Computed values

[DFT (r2SCAN)] amorphous InGaZnO4, Zn atom (bonded to 5 O; 2.54 Å from the defect) at an O vacancy holding two H (charge 0; as two H on metals; the missing O was bonded to 3 In and 1 Ga; nearest metals Ga at 1.7 Å, In at 2.1 Å, In at 2.3 Å, In at 2.6 Å and Zn at 3.4 Å) (remark: not checked against measurements; a learned potential made the glass; with the core hole its sign may differ): Zn 1s BE shift (initial state only) vs. mean Zn BE of the defect-free film = 0.27 eV, initial-state Zn 1s core-level binding energy shift relative to the same atom in the defect-free structure = 0.01 eV